Calculated properties

| Compound | Space group | Case | Functional | Remark | Result |
|---|---|---|---|---|---|
| LaZnSbN | R3m, No. 160 | - | r²SCAN | - | energy of formation -0.85 eV/atom |
| ordered ZnS0.4Te0.6 | Imm2, No. 44 | - | r²SCAN | - | energy of formation -0.69 eV/atom |
| GaAl2N3 | Cmc21, No. 36 | - | r²SCAN | - | volume 10.7 Å³/atom |
| W2IrNi | P4/mmm, No. 123 | - | PET-OMat-S (machine-learned potential) | - | volume 14.3 Å³/atom |
| Cs2PdSe2 | Immm, No. 71 | - | evGW0@r2SCAN | - | calculated smallest direct gap 2.854 eV |
| GaBiCl6 | P312, No. 149 | - | rVV10 | - | energy of formation -1.18 eV/atom |
| Al3PSb2 | P3m1, No. 156 | - | PET-OMat-S+D3(BJ) (machine-learned potential) | - | lowest optical phonon at the zone centre (negative if imaginary) 32.44 cm⁻¹ |
| Cd6Se4TeS | Cm, No. 8 | on the lattice of Hg6Se4TeS | LDA | doubtful: the gap is so narrow that the bands may be crossed or inverted | calculated band gap 0.06 eV |
| VW2 | P-3m1, No. 164 | - | r²SCAN | - | density 15.44 g/cm³; mean distance to the nearest neighbour 2.685 Å; lattice constant a 4.380 Å; lattice constant c 2.709 Å; mean distance from the W site to its 8 nearest neighbours 2.692 Å |
| MgRhZn | I4mm | - | rSCAN | doubtful: it includes the strain energy of another functional's geometry | energy of formation -0.44 eV/atom |
| Ti4AuZnC2 | P-6m2, No. 187 | - | SevenNet-0 (machine-learned potential) | without LO-TO splitting | top optical phonon 518 cm-1 |
| SrAlO3 | Pm-3m, No. 221 | - | CHGNet 0.3.0 (machine-learned potential) | without LO-TO splitting | top optical phonon 576 cm-1 |